Crystal & Space group & Case & Functional & Remark & Result & expt. \\
\hline
RbGeCl3 & #148 & - & GGA-PBEsol & - & hole mass (harmonic mean over directions) 5.497 m_e & - \\
CsCdInCl6 & #149 & - & PET-MAD-S 1.6+D3(BJ) (machine-learned potential) & without LO-TO splitting & highest zone-center phonon frequency 275 cm⁻¹ & - \\
GaAlBSb3 & #9 & P1 order with 71% unlike pairs & PET-OMat-S (machine-learned potential) & - & shear modulus (Hill average) 35.58 GPa; Young's modulus (Hill average) 88.48 GPa; highest zone-centre vibration of the computed cell 501.8 cm⁻¹; energy relative to the Cm order -16.90 meV/atom; Poisson's ratio (Hill average) 0.243; Vickers hardness (empirical estimate) 5.373 GPa & - \\
Sr2Ag2PSb & P-6m2 & - & GGA-PBEsol & - & volume 25 Å³ per atom & - \\
Au6Si & #123 & - & r²SCAN & - & lowest optical phonon at the zone centre (negative if imaginary) 48.08 cm⁻¹ & - \\
H4SnNBr3 & #146 & - & GGA-PBEsol & - & formation energy -0.7 eV per atom & - \\
RuAu7 & #139 & - & BEEF-vdW & - & net magnetic moment 0.0 μB per atom & - \\
Cs2K2HgSb2 & #166 & - & PET-MAD-S 1.6 (machine-learned potential) & - & volume 50 Å³ per atom & - \\
CaMn2O3 & #65 & - & GGA-PBEsol & - & theoretical band gap 0.0 eV & - \\
CaAgBi & P63mc & at 2 GPa & r²SCAN & - & volume 26 Å³ per atom & - \\
TiIrCoPt & #216 & - & optPBE-vdW & - & lowest optical phonon at the zone centre (negative if imaginary) 69.48 cm⁻¹ & - \\
Ce3Co2Zn2 & #12 & on the lattice of La3Co2Zn2 & GGA-PBEsol & - & net magnetic moment 0.1 μB per atom & - \\
Rh3Mg2In & #123 & - & SevenNet-0 (machine-learned potential) & - & lowest optical phonon at the zone centre (negative if imaginary) 86.94 cm⁻¹ & - \\
MnFePt2Ni4 & #25 & +1.6% biaxial strain in the (001) plane, other dimensions held & GGA-PBEsol & doubtful & energy relative to the unstrained cell 8.565 meV/atom & - \\
PbCd4Te5 & R3m & - & r²SCAN & - & formation energy -0.5 eV per atom & - \\
Ag2CdBr2I2 & #1 & - & r²SCAN+SOC & - & formation energy -0.7 eV per atom & - \\
SrY4Se5 & #166 & - & PET-OMAD-S (machine-learned potential) & - & elastic constant C44 58.33 GPa; Poisson's ratio (Hill average) 0.316; longitudinal speed of sound in a polycrystal 4.434 km/s; transverse speed of sound in a polycrystal 2.300 km/s; elastic Debye temperature 265.4 K & - \\
Hf5Os4Co & #123 & - & GGA-PBEsol & - & formation energy -0.6 eV per atom & - \\
RhSn2 & #64 & - & r²SCAN & - & theoretical band gap 0.0 eV & RhSn2 (C16, I4/mcm): band gap 0 eV (a metal, no gap) \\
FePO4 & #88 & at 6 GPa & HSE12 & - & net magnetic moment 0.8 μB per atom & - \\
Ga5AlAs4Sb2 & #156 & +2.4% biaxial strain in the (0001) plane & PET-OMat-S (machine-learned potential) & - & volume 27 Å³ per atom & - \\
ScBiS3 & #161 & +1% biaxial strain in the (0001) plane & GGA-PBEsol & - & volume 24 Å³ per atom & - \\
Au4B & #166 & - & HSE & - & density of states within about 0.2 eV of the Fermi level 0.261 states/eV per atom & - \\
CsCuC2 & #123 & on the lattice of RbCuC2 & MGGAC & doubtful & hole mass (harmonic mean over directions) 0.799 m_e & - \\